Computed values

Crystal; Case; Theory; Result
gaseous InMe(dmae); name: (2-dimethylaminoethoxo)(methyl)indium; ωB97M-V//ωB97X-D3(BJ); "In 5p contribution to the orbital from which the electron is removed in vertical ionisation 32 %; In 5s contribution to the orbital from which the electron is removed in vertical ionisation 30 %; C 2p contribution to the orbital from which the electron is removed in vertical ionisation 15 %; O 2p contribution to the orbital from which the electron is removed in vertical ionisation 8 %; residual weight of the vertically ionized orbital after projecting out the occupied free-atom shells 7 %; r_rms (ionized orbital, vertical ionization) 2.0 Å"
gaseous In(NMe3); name: (trimethylamine)indium; ωB97M-V//ωB97X-D3(BJ); "In 5p contribution to the orbital from which the electron is removed in vertical ionisation 92 %; residual weight of the vertically ionized orbital after projecting out the occupied free-atom shells 7 %; r_rms (ionized orbital, vertical ionization) 2.2 Å"
gaseous InMe2(PH3); name: dimethyl(phosphine)indium; ωB97M-V//ωB97X-D3(BJ); "In 5p contribution to the orbital from which the electron is removed in vertical ionisation 43 %; In 5s contribution to the orbital from which the electron is removed in vertical ionisation 23 %; C 2p contribution to the orbital from which the electron is removed in vertical ionisation 14 %; H 1s contribution to the orbital from which the electron is removed in vertical ionisation 7 %; residual weight of the vertically ionized orbital after projecting out the occupied free-atom shells 8 %; r_rms (ionized orbital, vertical ionization) 2.1 Å"
gaseous InHBr; name: bromohydridoindium; ωB97M-V//ωB97X-D3(BJ); "In 5p contribution to the orbital from which the electron is removed in vertical ionisation 31 %; In 5s contribution to the orbital from which the electron is removed in vertical ionisation 30 %; Br 4p contribution to the orbital from which the electron is removed in vertical ionisation 17 %; H 1s contribution to the orbital from which the electron is removed in vertical ionisation 16 %; residual weight of the vertically ionized orbital after projecting out the occupied free-atom shells 7 %; r_rms (ionized orbital, vertical ionization) 2.0 Å"
gaseous InH(NMe2); name: (dimethylamido)hydridoindium; ωB97M-V//ωB97X-D3(BJ); "In 5p contribution to the orbital from which the electron is removed in vertical ionisation 41 %; In 5s contribution to the orbital from which the electron is removed in vertical ionisation 29 %; H 1s contribution to the orbital from which the electron is removed in vertical ionisation 14 %; N 2p contribution to the orbital from which the electron is removed in vertical ionisation 5 %; residual weight of the vertically ionized orbital after projecting out the occupied free-atom shells 7 %; r_rms (ionized orbital, vertical ionization) 1.9 Å"
gaseous InMe(SiH3); name: methyl(silyl)indium; ωB97M-V//ωB97X-D3(BJ); "In 5p contribution to the orbital from which the electron is removed in vertical ionisation 44 %; In 5s contribution to the orbital from which the electron is removed in vertical ionisation 21 %; Si 3p contribution to the orbital from which the electron is removed in vertical ionisation 10 %; C 2p contribution to the orbital from which the electron is removed in vertical ionisation 7 %; H 1s contribution to the orbital from which the electron is removed in vertical ionisation 6 %; residual weight of the vertically ionized orbital after projecting out the occupied free-atom shells 8 %"
gaseous InMe2(NMe3); name: dimethyl(trimethylamine)indium; ωB97M-V//ωB97X-D3(BJ); "In 5p contribution to the orbital from which the electron is removed in vertical ionisation 44 %; In 5s contribution to the orbital from which the electron is removed in vertical ionisation 25 %; C 2p contribution to the orbital from which the electron is removed in vertical ionisation 16 %; H 1s contribution to the orbital from which the electron is removed in vertical ionisation 5 %; residual weight of the vertically ionized orbital after projecting out the occupied free-atom shells 7 %; r_rms (ionized orbital, vertical ionization) 2.0 Å"
gaseous In(PH3); name: (phosphine)indium; ωB97M-V//ωB97X-D3(BJ); "In 5p contribution to the orbital from which the electron is removed in vertical ionisation 82 %; H 1s contribution to the orbital from which the electron is removed in vertical ionisation 5 %; residual weight of the vertically ionized orbital after projecting out the occupied free-atom shells 10 %; r_rms (ionized orbital, vertical ionization) 2.2 Å"
gaseous InH(NH2); name: amidohydridoindium; ωB97M-V//ωB97X-D3(BJ); "In 5p contribution to the orbital from which the electron is removed in vertical ionisation 40 %; In 5s contribution to the orbital from which the electron is removed in vertical ionisation 30 %; H 1s contribution to the orbital from which the electron is removed in vertical ionisation 15 %; N 2p contribution to the orbital from which the electron is removed in vertical ionisation 6 %; residual weight of the vertically ionized orbital after projecting out the occupied free-atom shells 7 %; r_rms (ionized orbital, vertical ionization) 1.8 Å"
gaseous InMePh; name: methyl(phenyl)indium; ωB97M-V//ωB97X-D3(BJ); "In 5p contribution to the orbital from which the electron is removed in vertical ionisation 39 %; In 5s contribution to the orbital from which the electron is removed in vertical ionisation 26 %; C 2p contribution to the orbital from which the electron is removed in vertical ionisation 20 %; C 2s contribution to the orbital from which the electron is removed in vertical ionisation 4 %; residual weight of the vertically ionized orbital after projecting out the occupied free-atom shells 7 %; r_rms (ionized orbital, vertical ionization) 2.0 Å"